Computed values

crystal; symmetry; theory; electron effective mass [m_0]
orthorhombic AlGa2In2N5; C2221; DFT-PBE; 0.10
monoclinic CdCaI4; C2/m; DFT-r2SCAN; 0.60